First-principles data

Q: What does SevenNet-l3i5 (machine-learned potential) give for a neutral Sb-on-Te antisite (site 4 of 5) in AlBiSb2Te5 in P3m1 (pure-element reservoirs, 36-atom supercell) (remark: doubtful: it includes the strain energy of another functional's geometry)?
A: The energy of formation is 0.38 eV.

Q: What does vdW-DF-cx give for the neutral Mg vacancy in ordered Mg0.5Zn0.5O in R-3m (pure-element reservoirs, 28-atom supercell) (remark: doubtful: it includes the strain energy of another functional's geometry)?
A: The energy of formation is 7.61 eV.

Q: What does PBE+D3(BJ) give for a neutral Se-on-Pt antisite in 1T-platinum(IV) selenide (27-atom supercell at -1.5% equibiaxial strain parallel to (0001), Pt-rich growth conditions)?
A: The energy of formation is 2.07 eV.

Q: What does PET-OMAD-S (machine-learned potential) give for a neutral W-on-Ta antisite in TaNbW5Mo in R3m (32-atom cell, from the pure elements)?
A: The energy of formation is 0.17 eV.

Task: estimate the WC result for a neutral Si-on-Co antisite in CoNi2Si6 in C2/m (36-atom cell, from the pure elements) (remark: doubtful: it includes the strain energy of another functional's geometry).
Answer: energy of formation 4.08 eV

Task: estimate the rVV10 result for a neutral C-on-Si antisite in carborundum (SiC) in Imm2 (32-atom supercell at +2.25% equibiaxial strain parallel to (110), Si-rich growth conditions) (remark: doubtful: it includes the strain energy of another functional's geometry).
Answer: energy of formation 4.28 eV

Q: What does LDA give for a neutral Zr-on-Ti antisite in ZrTiSe2Te2 in P2/m (under -0.8% of biaxial strain in the (001) plane (on the ordered crystal's own axes), 24-atom cell, from the pure elements)?
A: The energy of formation is -0.53 eV.

Q: What does r²SCAN+rVV10 give for a neutral Mo-on-W antisite (next to 2 Se, 4 Te and 2 W) in ordered W0.75Mo0.25SeTe in Pm (pure-element reservoirs, 24-atom supercell)?
A: The energy of formation is -0.51 eV.

Q: What does PET-OMat-S (machine-learned potential) give for a neutral Al vacancy in T2-MgAl2C2 in P-3m1 (30-atom cell, from the pure elements)?
A: The energy of formation is 4.51 eV.

Task: estimate the r²SCAN result for a neutral interstitial Cu atom in ordered Cd0.5Zn0.5O in P-4m2 (pure-element reservoirs, 32-atom supercell) (remark: doubtful: it includes the strain energy of another functional's geometry).
Answer: energy of formation 1.23 eV

Task: estimate the GGA-PBEsol result for a neutral single vacancy in elemental sulfur (S) in P3_121 (pure-element reservoirs, 24-atom supercell).
Answer: energy of formation 1.17 eV

Task: estimate the SevenNet-0 (machine-learned potential) result for a neutral Zr vacancy (site 1 of 3) in HfZr3S8 in P1 (24-atom cell, from the pure elements).
Answer: energy of formation 6.00 eV